Task: estimate the HSE06 hybrid DFT result for Si_Ga near the Si3N4/Al0.25Ga0.75N heterointerface on the polar faces (Al0.25Ga0.75N side of interface 2, the N-face (000-1) of Al0.25Ga0.75N facing Si3N4, 3.9 Å in, 4 N neighbours) (remark: one site in one model; shallow levels aren't counted).
Answer: thermodynamically stable charge state for all Fermi levels in the Al0.25Ga0.75N gap 1 e